Calculated properties

Calculations on potassium oxide (111) (Fm$\bar{3}$m) on top of germanium (111) (Fd$\bar{3}$m) with r2SCAN+rVV10 yield a work of separation per unit area of 0.439 J/m2, a shortest interatomic distance across the interface of 3.34 Å and an interface dipole of -2.64 eV.
With r2SCAN+rVV10, we obtain for Hf$_3$Si$_2$ (100) (P4/mbm) on top of tungsten carbide (10$\bar{1}$1) (P$\bar{6}$m2) a work of separation per unit area of 4.31 J/m2, a shortest interatomic distance across the interface of 2.08 Å and a contact potential difference of -0.743 eV.
Calculations on dititanium oxide (0001) (P$\bar{3}$m1) on top of tungsten (111) (Im$\bar{3}$m), lattice match 2 with r2SCAN+rVV10 yield a work of separation per unit area of 4.80 J/m2, a shortest interatomic distance across the interface of 2.39 Å and a contact potential difference of 0.412 eV.
Calculations on InGaP$_2$ (100) (P$\bar{4}$m2) [zincblende (110)] on top of barium peroxide (001) (I4/mmm) with r2SCAN+rVV10 yield a work of separation per unit area of 0.499 J/m2, a shortest interatomic distance across the interface of 2.22 Å and an interface dipole of 1.71 eV.
With r2SCAN+rVV10, we obtain for gallium oxide (100) (C2/m) on top of indium phosphide (100) (F$\bar{4}$3m) a work of separation per unit area of 0.613 J/m2, a shortest interatomic distance across the interface of 2.26 Å and an interface dipole of -0.0425 eV.
With r2SCAN+rVV10, we obtain for P4/ncc Sr3SiO5(101) on P63mc CdS(10-10) a work of separation per unit area of 0.991 J/m2, a shortest interatomic distance across the interface of 2.10 Å and an interface dipole of -1.38 eV.
Calculations on yttrium disilicide (001) (I4$_1$/amd) on top of CuAu$_3$ (100) (Pm$\bar{3}$m), lattice match 2 with r2SCAN+rVV10 yield a work of separation per unit area of 3.03 J/m2, a shortest interatomic distance across the interface of 2.34 Å and a contact potential difference of -0.392 eV.
With r2SCAN+rVV10, we obtain for sodium sulfide (111) (Fm$\bar{3}$m) on top of bismuth selenide (0001) (R$\bar{3}$m) a work of separation per unit area of 0.250 J/m2, a shortest interatomic distance across the interface of 2.94 Å and an interface dipole of -0.723 eV.
With r2SCAN+rVV10, we obtain for copper indium sulfide (110) (I$\bar{4}$2d) on top of antimony trisulfide (100) (Pnma) a work of separation per unit area of 0.358 J/m2, a shortest interatomic distance across the interface of 2.91 Å and an interface dipole of 0.649 eV.
Calculations on the MgCu$_3$Cl$_2$(OH)$_6$ homobilayer with r2SCAN+rVV10 yield a separation energy per unit area of 0.729 J/m2, a k$_s$ of 48.4 GPa/nm and a van der Waals gap (nucleus to nucleus) of 1.51 Å.
Calculations on aluminum antimonide (110) (F$\bar{4}$3m) on top of tetraindium tritelluride (010) (Pnnm) with r2SCAN+rVV10 yield a work of separation per unit area of 0.485 J/m2, a shortest interatomic distance across the interface of 2.66 Å and an interface dipole of 0.189 eV.
Calculations on Ta(110) on HfO2(210) (polar orthorhombic hafnia structure) with r2SCAN+rVV10 (remark: this method failed a lab check: a work of adhesion's change between two substrates) yield an interface separation energy of 1.88 J/m2, a metal–substrate work of adhesion W$_a$ (not exceeding 2σ_metal) of 1.88 J/m2 and a Young's contact angle of 110 deg.